Computed values

Compound; System; Method; Remark; Result
HCHO* → CH2* + O* on Cu(111); -; optB88-vdW//rev-vdW-DF2; the same calculation in rev-vdW-DF2 missed its lab check; "activation barrier relative to the adsorbed reactant 1.29 eV; ETS − E(gas-phase reactant) 0.99 eV"
the reaction CoO(CH2CHCH2)* → Co(CH2CHCH2)* + O* on Co(0001); -; optB88-vdW//rev-vdW-DF2; the same calculation in rev-vdW-DF2 missed its lab check; activation barrier relative to the adsorbed reactant 0.36 eV
the reaction SiCl3N(CH3)2* → SiCl2N(CH3)2* + Cl* on Si-terminated tetragonal WSi2(112); -; rev-vdW-DF2; this method missed its lab check; "activation barrier relative to the adsorbed reactant 0.65 eV; ETS − E(gas-phase reactant) -0.33 eV"
reaction Ru(acac)3* → Ru(CH3C(O)CHC(CH2)O)(acac)2* + H* on Ru(0001) precovered with 5.0 H per nm²; 1.59 nm² cell, acac: acetylacetonate; rev-vdW-DF2; "this method missed its lab check on clean surfaces' barriers; the search may have missed a lower arrangement of the layer"; "activation barrier relative to the adsorbed reactant 0.12 eV; transition-state destabilization relative to the clean surface, both energies referenced to the gas (positive = less stable) 0.24 eV"
reaction MoO(Cp)* → Mo(Cp)* + O* on Mo(110); -; rev-vdW-DF2; "this method missed its lab check; the barrier may be too low, as DFT didn't follow the whole path"; activation barrier relative to the adsorbed reactant 0.54 eV
the reaction C2H6* → C2H5* + H* on Si-terminated NbSi2(10-12); -; RPBE//rev-vdW-DF2; the reactant is unbound in this method, so this means little; activation barrier relative to the adsorbed reactant 1.41 eV
SiCl3F* → SiCl3* + F* on the Si-terminated (10-11) surface of hexagonal MoSi2; -; r²SCAN+rVV10//rev-vdW-DF2; the same calculation in rev-vdW-DF2 missed its lab check; "activation barrier relative to the adsorbed reactant 1.17 eV; ETS − E(gas-phase reactant) 0.75 eV"
Ta(CH3OH)(NH)(ads) → Ta(NH)(ads) + CH3OH(ads) on ε-TaN(10-11) (N termination); -; r²SCAN+rVV10//rev-vdW-DF2; the same calculation in rev-vdW-DF2 missed its lab check; activation barrier relative to the adsorbed reactant 1.27 eV
Al(CH3)2ClI(ads) → Al(CH3)ClI(ads) + CH3(ads) on Al3Ta(110) with Al termination; -; rev-vdW-DF2; "this method missed its lab check; the barrier may be too low, as DFT didn't follow the whole path"; activation barrier relative to the adsorbed reactant 0.92 eV
the reaction Ni(Me-amd)* → Ni* + Me-amd* on Al/Ni-terminated NiAl(110) precovered with 12.8 Al per nm²; 0.94 nm² cell, Me-amd: N,N'-dimethylacetamidinate; r²SCAN+rVV10//rev-vdW-DF2; "the same calculation in rev-vdW-DF2 missed its lab check on clean surfaces' barriers; the surface itself rearranges"; "activation barrier relative to the adsorbed reactant 0.31 eV; reverse reaction barrier with respect to separately adsorbed products 0.79 eV; transition-state destabilization relative to the clean surface, both energies referenced to the gas (positive = less stable) -2.12 eV"
reaction AlCpCl2* → AlCl2* + (Cp)* on Al-terminated Al3Ti(110); -; optB88-vdW//rev-vdW-DF2; "the same calculation in rev-vdW-DF2 missed its lab check; the saddle has no imaginary mode on a rigid slab"; "activation barrier relative to the adsorbed reactant 0.53 eV; ETS − E(gas-phase reactant) -1.65 eV"
the reaction C2H5* → CH3CH* + H* on Ni(111); -; rev-vdW-DF2; this method missed its lab check; activation barrier relative to the adsorbed reactant 0.41 eV
reaction Co(Me-amd)* → Co(CH3NC(CH3)NCH2)* + H* on Co/Si-terminated CoSi2(110); Me-amd: N,N'-dimethylacetamidinate; RPBE//rev-vdW-DF2; -; activation barrier relative to the adsorbed reactant 0.88 eV
CH3CCH2* ⟶ CH2CCH2* + H* at the Ni-terminated (100) facet of δ-phase Ni2Si (lattice constants b < a < c); -; optB88-vdW//rev-vdW-DF2; the same calculation in rev-vdW-DF2 missed its lab check; activation barrier relative to the adsorbed reactant 0.94 eV
splitting of an adsorbed C2H4 molecule into 2 CH2 adspecies on N/Ti-terminated TiN(100); -; RPBE//rev-vdW-DF2; the reactant is unbound in this method, so this means little; activation barrier relative to the adsorbed reactant 2.70 eV
surface reaction SiF_ads → F_ads + Si_ads on the Si termination of PtSi(011) (unit cell with b < a < c); -; RPBE//rev-vdW-DF2; -; activation barrier relative to the adsorbed reactant 0.87 eV